Simulation summary

When a neutral O vacancy in Y2AlVO6 [P21/c] (O-rich) is calculated with DFT-r2SCAN, the E_form is 6.2 eV.
We ran r2SCAN+rVV10 on In(SH)S [#31] and found that its mean atomic volume is 18 A^3/atom.
We ran DFT-r2SCAN on BaGeMoO6 (011) [#70] and found that its surface energy per unit area is 0.4 J/m^2.
When BiCuOTe (102) [#129] is calculated with DFT-r2SCAN, the workfunction is 4.0 eV.
We ran the study of a defect (r2SCAN, against HSE06's band edges) on Ir on Sr's site in SrCaU2O8 [R-3m] and found that its defect formation energy for a midgap Fermi level, minimized over the allowed atomic chemical potentials is 1.59 eV.
When the (111) facet of HfTiO4 (hafnium titanium oxide) [#65] is calculated with DFT-r2SCAN, the surface energy per unit area is 1.3 J/m^2.
When SrY2Se4 [Pnma] is calculated with DFT-r2SCAN, the r2SCAN electronic dielectric constant is 6.21.
We ran r2SCAN, of the electrons alone, at long wavelengths on Y3ScO6 (yttrium scandium oxide) [#148] and found that its birefringence Δn is 0.020 and its refr. index is 1.964.